Simulation summary

SCAN+rVV10 run on CHf4N5Ti2 [P1], neutral Hf vacancy (VHf) (site 2 of 4), pure-element reservoirs, 24-atom supercell (remark: doubtful: it includes the strain energy of another functional's geometry) finished: defect formation enthalpy ΔHf = 3.3 eV
r²SCAN run on Ca3GaN [Pm-3m], P on the N site (PN), sublattice concentration 1/7 (remark: doubtful: the average over energy may be far from the value at the Fermi level itself, and can even change the other way) finished: near-Fermi-level density of states (DOS, window half-width ≈ 0.4 eV) = 0.639 states/eV per atom